Calculated properties

r2SCAN+rVV10 predicts that a surface O atom (bonded to Si, and to Si of the adsorbate; 0.1 Å above the adsorbate-free surface's top heavy atom) beside the adsorbed product of the step O-SiHCl2* + O3 → O-SiCl2(OOOH)* (earlier: SiHCl3 binds at O-H and loses Cl as HCl) on α-cristobalite SiO2(101) with 4.9 single silanols per nm² (coverage 0.61 per nm²) (remark: the product may have lower forms) has a d(O–Si) of 1.63 Å and a substrate–adsorbate bond distance d(O–Si) of 1.61 Å.